GaAl6P4As3 (R3m, #160), neutral antisite Ga on the P sublattice (site 4 of 4), 42-atom cell by HSE06 hybrid DFT (remark: doubtful: the moment doesn't fit the electron count, so bands are partly filled on this k-mesh) -> theoretical widest gap near the Fermi level 0.750 eV, theoretical gap between filled and empty levels 0.000 eV, net spin moment of the cell 1 μB, largest spin moment on one atom 0.166 μB
MgZn4Se5 (I-4, #82), (100) surface, 9.0 Å film by BEEF-vdW -> ionization potential 5.9 eV